Calculated properties

Calculations on Zn₄CoNb₅ (P4/mmm) with GGA-PBEsol yield a lowest optical phonon at the zone centre (negative if imaginary) of 63.92 cm⁻¹. With MACE-MPA-0 (machine-learned potential), we obtain for Ni₃Ir₃Mo₄ (P3m1) a lowest optical phonon at the zone centre (negative if imaginary) of -41.42 cm⁻¹. With HSE, we obtain for CsGeBiCl₆ (P312) a lowest optical phonon at the zone centre (negative if imaginary) of -83.94 cm⁻¹. With GGA-PBEsol, we obtain for ZnNi₂Si₂ (C2/m) a lowest optical phonon at the zone centre (negative if imaginary) of 78.64 cm⁻¹. Calculations on Ga₂AlN₂P (Imm2) with GGA-PBEsol yield a lowest optical phonon at the zone centre (negative if imaginary) of 149.4 cm⁻¹. With PET-MAD-S 1.6 (machine-learned potential), we obtain for TlAg₈ (I4/mmm) a lowest optical phonon at the zone centre (negative if imaginary) of 64.49 cm⁻¹. With GGA-PBEsol, we obtain for LiPtBa₄ (C2/m) a lowest optical phonon at the zone centre (negative if imaginary) of 28.85 cm⁻¹. With PET-OMAD-S (machine-learned potential), we obtain for AgMgCl₃ (R3̄) a lowest optical phonon at the zone centre (negative if imaginary) of 33.39 cm⁻¹. With EAM (force field), we obtain for Al₉Ag₂Cu₄ (P1̄) a lowest optical phonon at the zone centre (negative if imaginary) of 74.86 cm⁻¹. Calculations on Fe4CoRh (F-43m) with GGA-PBEsol yield a lowest optical phonon at the zone centre (negative if imaginary) of 95.35 cm⁻¹. With SevenNet-l3i5 (machine-learned potential), we obtain for RhVTe (F4̄3m) a lowest optical phonon at the zone centre (negative if imaginary) of 142.4 cm⁻¹. Calculations on ZnPt₄O₈ (R3̄m) with CHGNet 0.3.0 (machine-learned potential) yield a lowest optical phonon at the zone centre (negative if imaginary) of -355.2 cm⁻¹. With PET-OMat-S (machine-learned potential), we obtain for GaZn₇Ba₂ (P4̄m2) a lowest optical phonon at the zone centre (negative if imaginary) of 39.45 cm⁻¹. Calculations on CdLi₂GeTe₄ (I4̄2m) with PET-OMat-S (machine-learned potential) yield a lowest optical phonon at the zone centre (negative if imaginary) of 39.56 cm⁻¹. Calculations on cupric pyrophosphate (Cu₂P₂O₇) (P2₁/c) with PET-OMat-S (machine-learned potential) yield a lowest optical phonon at the zone centre (negative if imaginary) of 67.19 cm⁻¹. Calculations on ordered InP₀.₅As₀.₅ (P4̄m2) with CHGNet 0.3.0 (machine-learned potential) yield a lowest optical phonon at the zone centre (negative if imaginary) of 27.41 cm⁻¹.